DFT results

## Mo₂CrTaN₄ in #187, under uniaxial strain of -1.5% in the [112̄0] direction
PET-OMat-S (machine-learned potential) results
average volume per atom: 9.8 Å³ per atom

## TaNbSe2S2I4, sheet
PBEsol results
E_vac − E_CBM: 3.73 eV